1. Si vacancy with added 4 H near the interface of pseudomorphic Si0.75Ge0.25 on Si(001), d_int = 3.4 Å (in Si, from interface #1): HSE06 (remark: one site in one model; not checked against measurements) binding energy (positive if bound) relative to 4 free H atoms (Fermi level at the CBM of Si0.75Ge0.25) 11.44 eV
2. unsupported (001) nanosheet comprising 6 cationic layers of orthorhombic Pca21-ZrO2, polar c axis, 1×2 supercell, 2 OH⁻ adsorbed on the positive surface and as many H⁺ on the negative, 2 Nd substituting for Zr and 1 O vacancy, all per 53 Å² cell, dopants in the central layers: PBEsol on r²SCAN+rVV10 geometries (remark: not checked against measurements; includes a rearrangement of a face) solution energy (taking up hexagonal Nd2O3 and giving off monoclinic ZrO2) -0.100 eV per Nd
3. the gas-phase protolysis SiH2Br2 + H2 → SiH3Br + HBr: PBE0-D3(BJ)//ωB97X-D3(BJ) reaction enthalpy at 298 K 75.7 kJ/mol
4. amorphous indium-gallium oxide (1:5 In:Ga), O atom (bonded to 3 Ga; 2.76 Å from the defect) at an O vacancy (charge 0; the missing O was bonded to 3 Ga; nearest metals Ga at 1.5 Å, Ga at 2.0 Å, Ga at 2.1 Å, In at 3.5 Å and Ga at 3.7 Å): r2SCAN (remark: not checked against measurements; a learned potential made the glass; with the core hole its sign may differ) initial-state O 1s binding-energy shift (relative to its element's mean in the defect-free film) -0.71 eV, initial-state O 1s binding-energy shift (relative to the same atom without the defect) -0.15 eV
5. Ti_Co substitutional defect at the Σ5 (310)[001] symmetric tilt GB in CoSi2 (fluorite), one solute per 0.89 nm² of boundary area: RPBE (remark: not checked against measurements; a lower, rearranged form isn't counted; the solute relaxes over 1 Å off that site) segregation energy from its most stable form, off the lattice sites beside an empty Co site, in bulk CoSi2 (negative if bound) (most stable site) -1.77 eV
6. α-quartz SiO2(0001) (9.7 geminal silanols per nm²) with 9.7 OH per nm² replaced by F, one impact of a neutral 50 eV Ar atom, at normal incidence onto a 0 K slab, aimed 0.1 Å from the highest Si, flight line 0.91 Å from F (1.3 Å above the top) and 0.10 Å from Si (at the top), depth below the top host atom, heights above it negative: r²SCAN molecular dynamics (remark: one trajectory, not a mean) kinetic energy of the slab (at 0.8 fs) 0.00 eV, kinetic energy of the slab (at 5 fs) 0.00 eV, kinetic energy of the slab (at 9.2 fs) 0.03 eV, kinetic energy of the slab (at 13.4 fs) 1.22 eV, kinetic energy of the slab (at 19 fs) 13.84 eV, kinetic energy of the slab (at 24.9 fs) 22.71 eV
7. Si3N4/Si(111), N vacancy (charge +1; 2.2 Å into the amorphous Si3N4 from the interface; nearest its centre are Si at 1.5 Å, Si at 1.7 Å and Si at 2.2 Å) in a stack: PBEsol on HSE06 geometries (remark: atoms' shifts narrowly missed their lab check; one small model of the interface) initial-state N 1s binding-energy shift caused by the defect (one atom 2.8 Å from the defect's centre, the 3rd highest in value of 5 sorts there) 0.59 eV, initial-state N 1s binding-energy shift caused by the defect (one atom 2.8 Å from the defect's centre, the 2nd highest in value of 5 sorts there) 1.01 eV, initial-state N 1s binding-energy shift caused by the defect (one atom 2.8 Å from the defect's centre, the highest in value of 5 sorts there) 1.25 eV, initial-state N 1s binding-energy shift caused by the defect (one atom 3.0 Å from the defect's centre) 1.09 eV, initial-state Si 2p binding-energy shift caused by the defect (one atom 3.4 Å from the defect's centre, the lower in value of 2 sorts there) 0.21 eV, initial-state Si 2p binding-energy shift caused by the defect (one atom 3.4 Å from the defect's centre, the higher in value of 2 sorts there) 0.65 eV
8. O-site N in amorphous Ga-Zn mixed oxide ([Ga]:[Zn] = 2:1), O position with first-shell Ga at 1.82, 1.95 Å and Zn at 1.98 Å in the undefected host, EF at the CB minimum, (1/2)N2 and (1/2)O2 as energy references: DD-PBE0 (remark: a learned potential made the glass; not checked against measurements, and a related check on crystals missed; one site in one model) formation energy (charge +1) 5.93 eV, formation energy (charge -1) 3.01 eV
9. the reactant complex of the gas-phase ligand exchange Si(CH3)3(OCH3) + Al(CH3)3 → Si(CH3)4 + Al(CH3O)(CH3)2, singlet: ωB97X-D3(BJ) Si-O distance (bond that the reaction breaks) 1.71 Å, Si-O Mayer bond order (bond that the reaction breaks) 0.87, Al-C distance (bond that the reaction breaks) 1.98 Å, Al-C Mayer bond order (bond that the reaction breaks) 1.04, Si-C distance (bond that the reaction forms) 3.71 Å, Si-C Mayer bond order (bond that the reaction forms) 0.00
10. non-crystalline Al2O3 with F, in reconstructed form, one impact of a neutral 50 eV Ar atom, normal incidence, aimed 0.1 Å from the highest atom (F), path passing 0.07 Å from F 1.3 Å above the top and 0.98 Å from Al at the top, slab at 0 K, depth below the host's highest atom (negative above): r²SCAN molecular dynamics (remark: one trajectory, not a mean; a learned potential made the glass) depth of the projectile (at 38.6 fs) -1.29 Å, depth of the projectile (at 56.5 fs) -0.69 Å, depth of the projectile (at 107.3 fs) 0.37 Å, depth of the projectile (at 198 fs) 0.45 Å, depth of the projectile (at 278.7 fs) -1.26 Å, depth of the projectile (at 332.7 fs) -2.38 Å
11. clean (-111) face of ZrO2 in the monoclinic phase, C atom (bonded to O and Co, and to O of the surface) of intact adsorbed CoCp(CO)2, adsorption density 0.75 nm⁻²: r²SCAN ΔSCF on r²SCAN+rVV10 geometries (remark: not checked against measurements) initial-state part of the C 1s shift (relative to C bonded to O and Co in gaseous CoCp(CO)2) 0.77 eV
12. HCOOH* → HCOO* + H* on Cp-precovered Rh(111) (1.3 Cp/nm²), periodic surface cell of 1.57 square nanometres: RPBE//rev-vdW-DF2 (remark: any barrier to entering the layer is left out) energy of the transition state relative to the gas-phase reactant 0.40 eV
13. amorphous La2Si2O7, reaction Si-O + HF → Si-F + H-O of one molecule with one Si-O bond, at one 1.63 Å bond picked for a low transition state, with the attacked Si bonded to 4 O, and the leaving O to 1 Si and 2 La at angles of 94° and 133° to the bond: r²SCAN+rVV10 (remark: this method missed its lab check on reaction energies; a learned potential made the glass; other bonds change too; the search is unsure in glasses with a metal; the molecule splits at another bond first; the attacked bond doesn't fully break) free energy of reaction (each gas at 1 bar, 25 °C) -0.03 eV, free energy of reaction (each gas at 1 bar, 400 °C) 0.55 eV, free energy of reaction (each gas at 1 bar, 900 °C) 1.30 eV
14. P42/nmc-phase HfO2 with 3.12% Mg cation substitution, charge-compensated by vacancies on 1.56% of O sites, plus uncompensated vacancies on another 1.56% of O sites, cell and ions relaxed to zero stress, single Hf31MgO62 SQS cell: r²SCAN+rVV10 (remark: the tetragonal cell is distorted, and is tetragonal only on average; the cell is held, and may deform if free) effective polar phonon frequency 181 cm-1
15. tetragonal hafnium oxide, Sr substituting for Hf, μi = μi(pure element) for every species: rev-vdW-DF2 with HSE06 band edges (remark: not checked against measurements) formation energy with Fermi level in mid gap 3.10 eV, most stable charge with Fermi level in mid gap -2 e
16. Si dangling bond (backed by three O) with added NH2 near the interface of SiO2 on Si0.5Ge0.5(001) strained to Si, at a depth of 3.2 Å in amorphous SiO2 from interface 2: r2SCAN (remark: one site in one model; its depth differs with its charge; this method missed its lab check) N-H bond length (charge state 0) 1.008 Å, harmonic N-H stretch wavenumber (charge state 0) 3602 cm-1, anharmonic N-H stretch wavenumber (charge state 0) 3456 cm-1, harmonic N-D stretch wavenumber (charge state 0) 2632 cm-1, anharmonic N-D stretch wavenumber (charge state 0) 2554 cm-1